Computed values

[harmonic transition-state theory on optB88-vdW//rev-vdW-DF2] *SiFN(CH3)2 → *SiN(CH3)2 + *F on C54-TiSi2(111) (Si-terminated) (remark: the same calculation in rev-vdW-DF2 missed its lab check on barriers): log10(k1/s⁻¹), forward step, T = 200 °C = 5.5, log10(k1/s⁻¹), forward step, T = 300 °C = 7.0, log10(k1/s⁻¹), forward step, T = 400 °C = 8.1, log10(k_rev/s⁻¹) at 300 °C, per site at unit coverages = 9.7
[ωB97M-V/SMD//B3LYP-D4] the second intermediate in the aqueous cleavage of the Si-C bond of SiF3-CH3 (a cluster model of a low-k organosilicate) by HF, 6 further explicit waters, etchant at 1 mol/L, associative path; at this point: adduct: Si–C(leaving group) Wiberg bond index = 0.74, intrinsic atomic orbital partial charge on the central silicon atom = 1.89 e, IAO partial charge of the leaving carbon atom = -0.93 e, Wiberg bond index of the newly formed Si–O bond = 0.32
[DFT-HSE06] hexagonal ReB2 [P63/mmc], r2SCAN structure: average Fermi velocity = 10.0 ×10⁵ m/s
[DFT-r2SCAN] InGaZnO4 quenched into the amorphous state at 270 K ps⁻¹, O atom (bonded to 3 In and 1 Zn; 2.61 Å from the defect) at an O vacancy (charge 0; the missing O was bonded to 1 In and 2 Ga; nearest metals Ga at 1.4 Å, Ga at 1.5 Å, In at 2.3 Å, In at 3.3 Å and In at 3.7 Å) (remark: such values missed their lab check; a learned potential made the glass; includes a lasting rearrangement of the glass): ¹⁷O quadrupole coupling C_Q (eQV_zz/h) = -2.60 MHz, η (EFG) = 0.40
[HSE06 (partly with r2SCAN force constants) + T-matrix] zinc-blende BP [F-43m], W on B's site, charge -1 (remark: not checked against measurements; from a small supercell, whose images affect the defect strongly): resonance frequency for phonon scattering = 3.2 THz
[harmonic transition-state theory on rev-vdW-DF2] CH3CCH2* → CH3CCH* + H* on the Al-terminated Al3Ti(110) surface (remark: this method missed its lab check on barriers): log10(k1/s⁻¹), forward step, T = 200 °C = 9.2, log10(k1/s⁻¹), forward step, T = 300 °C = 9.8, log10(k1/s⁻¹), forward step, T = 400 °C = 10.2, log10(k_rev/s⁻¹) at 300 °C, per site at unit coverages = 7.4
[HSE06-D3(BJ)//r2SCAN+rVV10] hydroxylated monoclinic ZrO2(-111) facet bearing 4.5 bridging OH groups per square nanometer, reaction O-H* + Zr(NMe2)4 → O-Zr(NMe2)3* + HNMe2 (Zr(NMe2)4 = tetrakis(dimethylamido)zirconium) at a full inhibitor layer of (dimethylamino)trimethylsilane (bound by SiMe3(NMe2) + H* → SiC3H9* + C2H7N; 3.0 per nm²), less one molecule per cell,, 1.33 nm² of surface per supercell (remark: not checked against measurements): ΔE_rxn (separated reactants → adsorbed products) = -2.03 eV, E(separated products) − E(separated reactants) = -1.34 eV
[DFT-HSE06] vacancy-compensated Sr-doped HfO2 (monoclinic, P21/c) with 6.25% Sr on cation sites and 3.12% vacancies on O sites, zero pressure, one Hf30Sr2O62 SQS: direction-averaged clamped-strain static permittivity = 17.5, smallest principal value of εr^S (static) = 15.3, intermediate principal component of the static permittivity tensor (clamped) = 18.3, largest principal static εr at constant strain = 18.9
[r2SCAN on r2SCAN+rVV10 geometries] Al2SiO5 in non-crystalline form, one H2 molecule, lowest-energy site in one cell, centered 2.57 Å from the nearest atom of the pristine glass, shortest contact H–O 2.38 Å (remark: not checked against measurements; a learned potential made the glass): insertion energy (from the gas phase, negative when bound) = 0.15 eV
[a collision-limit estimate on CCSD(T)//PBE0-D3(BJ)] gas-phase reaction InCl2(OMe) → InCl(OMe) + Cl (remark: not checked against measurements): maximum possible log10 k∞ at 200 °C, k∞ in s⁻¹ = -22.9, maximum possible log10 k∞ at 300 °C, k∞ in s⁻¹ = -15.9, maximum possible log10 k∞ at 400 °C, k∞ in s⁻¹ = -11.1
[r2SCAN+rVV10] clean NiSi(010) (Pnma setting, b the shortest axis), Si atom (bonded to H and 3 C) of intact adsorbed SiHMe3, adsorbate coverage of 0.89 per nm² (remark: the thin slab distorts; the surface is metastable, as it has a lower form): r(Si-H) = 1.55 Å, r(Si-C) = 1.86 Å, z − z(top heavy atom of the adsorbate-free surface) = 3.0 Å
[LAK ΔSCF on r2SCAN geometries] amorphous ternary oxide containing indium and gallium in a mole ratio of 1 to 5, Ga atom (with a share of the trapped electrons; neighbours O at 1.85, 1.90, 2.04 and 2.31 Å; nearest metal Ga at 2.46 Å; 1.59 Å from the defect) at an O vacancy (charge 0; the missing O was bonded to 3 Ga; nearest metals Ga at 1.5 Å, Ga at 1.6 Å, Ga at 2.2 Å, Ga at 3.5 Å and Ga at 3.9 Å) (remark: not checked against measurements; a learned potential made the glass): Ga 2p core-level binding energy shift relative to the Ga average in the defect-free film = -0.63 eV